First-principles data

Compound	Space group	Case	Functional	Remark	Result
Pca2_1 Hf₀.₅Zr₀.₅O₂ (010) slab in vacuum (6 cation layers)	-	polar c axis, layer-by-layer Hf/Zr ordering, no adsorbates	HSE06 on r2SCAN+rVV10 geometries	not checked against measurements; it may have no barrier to the lower form; only metastable	surface energy (mean of both faces) 1.83 J/m2; energy relative to the bulk monoclinic (P21/c) phase 571.8 meV per cation; magnitude of the difference between its faces' vacuum levels 0.00 eV
wurtzite GaN	P63mc	F on N's site next to Sc on Ga's site, net spin 0 μB at charge +2 and 1 μB at charge +1	DFT (r2SCAN)	one charge is never the lowest (negative U); one vibration describes it poorly; from an extrapolated curve; such barriers missed their lab check, and real ones can be far lower	classical capture barrier from the configuration-coordinate curves (electron capture at charge +2) 0.23 eV; Marcus capture barrier (electron capture at charge +2) 0.22 eV; Marcus capture barrier (hole capture at charge +1) 0.13 eV
clean (100) surface of copper	-	band of the symmetric C-H stretch of CH3 bonded to N (2 modes per cell) at the reacting site after the step SiMe3(NMe2) → SiMe3* + NMe2*, slab model with a cell area of 1.0 nm²	DFT (PBEsol)	such values missed their lab check in r2SCAN+rVV10; the product may have lower forms	harmonic wavenumber (intensity-weighted mean) 2788 cm-1
HCHO* → HCO* + H* on Mo(110) precovered with 3.6 PF₃/nm²	-	periodic surface cell of 1.12 square nanometres	harmonic transition-state theory on RPBE//rev-vdW-DF2	any barrier to entering the layer is left out	log10 of the reaction probability per collision from the gas (300 °C, if the layer doesn't block it) 0.0
aqueous reaction H15FSi10 (SMILES F[Si]12[SiH2][SiH]3[SiH2][SiH]([SiH2][SiH]([SiH2]3)[SiH2]1)[SiH2]2) + HOCl → HCl + H15FOSi10 (SMILES F[Si]12O[SiH2][SiH]3[SiH2][SiH]([SiH2][SiH]([SiH2]3)[SiH2]1)[SiH2]2)	-	un-ionized molecules at 1 M in pure water, without explicit solvation	ωB97M-V/C-PCM//B3LYP-D4	checked against only a few measurements	Gibbs energy of reaction at 25 °C -419.8 kJ/mol
amorphous InGaZnO₄ capped with amorphous HfO₂	-	O atom (bonded to 3 Ga at 1.87 to 1.92 Å; 3.0 Å from the defect's centre; 4.6 Å into the amorphous InGaZnO4 from the other interface) at an O vacancy (charge +2; 6.5 Å into the amorphous InGaZnO4 from the interface) in a stack	hybrid DFT (HSE06)	one small model of the interface	intrinsic-atomic-orbital (IAO) charge of O (ground state) -0.78 e
α-Al2O3	R-3c	interstitial Cu, net spin 1 μB at charge +2 and 0 μB at charge +1	HISS	from an extrapolated curve; such barriers missed their lab check, and real ones can be far lower	classical capture barrier from the configuration-coordinate curves (hole capture at charge +1) 0.63 eV
amorphous Ga-Zn oxide (Ga:Zn = 5:1)	-	O atom (bonded to 3 Ga; 3.68 Å from the defect) at an O vacancy (charge +2; the missing O was bonded to 3 Ga; nearest metals Ga at 2.6 Å, Ga at 2.7 Å, Ga at 2.8 Å, Ga at 3.0 Å and Ga at 3.4 Å)	DFT (r2SCAN)	not checked against measurements; a learned potential made the glass; without the cell's charged background, about 0.2 eV higher per unit of positive charge; with the core hole its sign may differ	initial-state O 1s binding-energy shift (relative to its element's mean in the defect-free film) -0.02 eV; initial-state O 1s binding-energy shift (relative to the same atom without the defect) 0.10 eV
bixbyite In2O3	Ia-3	Ga on In's site next to Mg on In's site, charge 0, spin 1/2, on the In site with 6 O at a mean 2.18 Å and the In site with 6 O at a mean 2.19 Å, about C1 symmetry, nucleus: O with 1 Ga at 2.15 Å, 1 Mg at 2.15 Å and 1 In at 2.33 Å, with the most spin	r2SCAN on HSE06 geometries	a lower, rearranged state exists; in a test radical the isotropic part was over 25% off the all-electron value	isotropic ¹⁷O hyperfine coupling a -87.2 MHz; axial ¹⁷O hyperfine coupling b (A∥ = a + 2b) -102 MHz
an O vacancy with added H near the interface of amorphous La2O3 on amorphous SiO2	-	6.0 Å into the amorphous SiO2 from interface 1	DFT (r2SCAN)	one site in one model; shallow levels aren't counted; the passivant doesn't stay bonded at the defect; includes a wider rearrangement of the stack; its depth differs with its charge	stable charge with the Fermi level at the VBM of amorphous La2O3 3 e; stable charge with the Fermi level at the CBM of amorphous La2O3 -1 e
O vacancy with added NH near the interface of amorphous HfO₂ on amorphous SiO₂	-	a-HfO₂ side of interface 1, d = 0.3 Å	DFT (r2SCAN)	one site in one model; the glass itself may hold the carrier; includes a wider rearrangement of the stack; the same calculation in HSE06 missed its lab check	transition level above valence band of amorphous HfO2 (0/-2) 3.82 eV
cubic scandium sesquioxide	Ia3̄	W at the Sc position, Wyckoff 8a site, 6-fold coordinated by O, mean neighbour distance 2.12 Å	DD-RSH-CAM	-	distance from the W atom to its nearest neighbour, O (charge -3) 2.21 Å; displacement of the W atom from the lattice site (charge -3) 0.43 Å